DFT results

formula, symmetry, functional, volume [Å³/atom]
LiSbS2, "Cc, #9", r²SCAN+rVV10, 21.1
ScFe2P2, "I4/mmm, #139", PBE, 12.9
Ca2AlSi2, "Cmcm, #63", r²SCAN, 23.1
Sr2ZnO2I2, "I4/mmm, #139", r²SCAN+rVV10, 23.3
BiPdAuO4, "C2/c, #15", PBE, 13.5
LaAuGa2, "Cmcm, #63", r²SCAN+rVV10, 21.7
LiGaGe-type lithium zinc antimonide, -, PBE, 20.7
La2CoPtO6, "R-3, #148", r²SCAN, 12.4